First-principles data

With r2SCAN, we obtain for an O atom (bonded to 2 In and 1 Zn; 3.95 Å from the defect) at an O vacancy holding two H (charge +2; as one H on metal and a hydroxyl; the missing O was bonded to 2 Ga and 1 Zn; nearest metals Ga at 1.7 Å, Ga at 1.9 Å, In at 4.0 Å, Ga at 4.0 Å and Zn at 4.2 Å) in InGaZnO<sub>4</sub> in a low-density amorphous state at 5.24 g/cm³ (remark: such values missed their lab check; a learned potential made the glass) a ¹⁷O quadrupole coupling C_Q (eQV_zz/h) of 5.37 MHz and an asymmetry parameter of the nuclear quadrupole interaction of 0.83.